Simulation summary

In2Te2S (Cc) | DD-r2SCANH with spin-orbit coupling | E_g^dir − E_g (DD-r2SCANH) 0.00 eV
ilmenite-type MgGeO3 (R-3), (0001)-oriented surface | r2SCAN | ionization energy 5.84 eV